hybrid DFT (HSE06) run on CuAu-I ordered InGaAs₂ (space group P4̄m2, tetragonal) finished: minimum direct CB1–CB2 splitting near the CBM (HSE06, up to 5 eV) = 1.41 eV
DFT (r2SCAN) run on (112)-oriented Nb₂Si surface (space group I4/mcm, tetragonal) finished: WF = 3.92 eV
r²SCAN+U run on BiNiO(AsO₄) (space group P1̄, triclinic), (001) facet finished: surface energy γ = 0.70 J/m²
DFT (r2SCAN) run on (201)-oriented InSbSe surface (space group Pnma, orthorhombic) (remark: may be polar) finished: surface energy γ = 0.46 J/m²
r²SCAN, from the optical spectrum run on Y₂Rh₃Ge (space group R3̄m, rhombohedral), wavelength: 1240, thickness: 10 finished: plasma frequency of the conduction electrons = 4.34 eV
DFT (r2SCAN) run on Cu₂CdGeTe₂S₂ (space group C2, monoclinic) finished: κL along the highest-κ direction at 300 K (r2SCAN, BTE) = 3.92 W m⁻¹ K⁻¹
DFT (r2SCAN) run on C14 HfFe₂ (space group P6₃/mmc, hexagonal) finished: magnetization M = 1.23 μB/atom; vs observed: HfFe2 (MgCu2 type, Fd-3m): saturation moment per atom 0.973 μB
Boltzmann transport at a constant relaxation time (r²SCAN's bands fitted to HSE06's, with spin-orbit coupling) run on RhSnS (space group P2₁/c, monoclinic), temperature: 600, bands: hse06 finished: Seebeck coefficient S at 600 K and zero doping = 308 uV/K
DFT (r2SCAN) run on BaTe3O7 (space group P21/c) finished: mass per unit volume = 5.73 g/cm³, energy relative to competing phases = -6 meV/atom, cohesive energy Ec = 4.17 eV/atom
r²SCAN+rVV10 run on Na₃Cd₄ (space group Immm, orthorhombic) finished: mass per unit volume = 5.22 g/cm³, energy relative to competing phases = 68 meV/atom, cohesive energy Ec = 1.28 eV/atom, density of states at the Fermi level = 0.39 per eV per atom
DFT (r2SCAN) run on CaIr₂P₂ (space group P3₂21, trigonal), temperature: 600, carriers: electrons, doping: 19 finished: n-type power factor anisotropy at 600 K (AMSET, best-axis peak over worst-axis value at the same doping) = 1.7, peak n-type ZT at 600 K with an assumed lattice thermal conductivity = 1.68, deformation potential constant E1 for electrons = 2.0 eV, ion-clamped dielectric constant passed to AMSET = 28.3
r²SCAN+U run on Cs₃VF₈ (space group P6₃mc, hexagonal) finished: minimum principal piezoelectric strain coefficient for a field along the polar axis = 2.2 pC/N, maximum shear piezoelectric coefficient = 10.3 pC/N